First-principles data

Compound  Case  Method  Remark  Insertion energy of the intact molecule from the gas phase to a site beside the bond in the empty glass [eV]
amorphous-phase WO3  reaction W-O + NH3 → W-NH2 + H-O of one molecule with one W-O bond, at one 1.93 Å bond picked as typical, with the attacked W bonded to 6 O, and the leaving O to 2 W at an angle of 109° to the bond  r²SCAN+rVV10  not checked against measurements; a learned potential made the glass; its cells are open ones, with large voids; the search is unsure in glasses with a metal  -0.85
amorphous-phase GeSe2  reaction Ge-Se + H2S → Ge-SH + H-Se of one molecule with one Ge-Se bond, at one 2.4 Å bond picked for a low transition state, with the attacked Ge bonded to 4 Se, and the leaving Se to 2 Ge at an angle of 81° to the bond  r²SCAN+rVV10  not checked against measurements; a learned potential made the glass  -0.43
densified non-crystalline SiO2  reaction Si-O + NH3 → Si-NH2 + H-O of one molecule with one Si-O bond, at one 1.62 Å bond picked as typical, with the attacked Si bonded to 4 O, and the leaving O to 2 Si at an angle of 137° to the bond  PBE0-D3(BJ) on r²SCAN+rVV10 geometries  not checked against measurements; the glass is a bond-switching model; other bonds change too  -0.04
amorphous SiOCN with 11% H (modelled as Si40O40N18C10H14)  reaction Si-O + HBr → Si-Br + H-O of one molecule with one Si-O bond, at one 1.62 Å bond picked as typical, with the attacked Si bonded to 3 O and 1 N, and the leaving O to 2 Si at an angle of 120° to the bond  r²SCAN+rVV10  not checked against measurements; the glass is a bond-switching model  -0.47
amorphous-phase Ga2O3  reaction Ga-O + NH3 → Ga-NH2 + H-O of one molecule with one Ga-O bond, at one 1.88 Å bond picked as typical, with the attacked Ga bonded to 4 O, and the leaving O to 3 Ga at angles of 123° and 136° to the bond  r²SCAN+rVV10  not checked against measurements; a learned potential made the glass; other bonds change too; the search is unsure in glasses with a metal  0.47
silicon-rich hydrogenated amorphous silicon nitride (SiN:H) with 13% H (modelled as Si52N56H16)  reaction Si-N + HCl → Si-Cl + H-N of one molecule with one Si-N bond, at one 1.71 Å bond picked as typical, with the attacked Si bonded to 4 N, and the leaving N to 3 Si at angles of 105° and 117° to the bond  r²SCAN+rVV10  not checked against measurements; the glass is a bond-switching model  -0.08
amorphous-phase As2Se3  reaction Se-Se + H2O → Se-OH + H-Se of one molecule with one Se-Se bond, at one 2.31 Å bond picked as typical, with the attacked Se bonded to 1 Se and 1 As, and the leaving Se to 1 Se and 1 As at an angle of 103° to the bond  r²SCAN on r²SCAN+rVV10 geometries  not checked against measurements; a learned potential made the glass  -0.35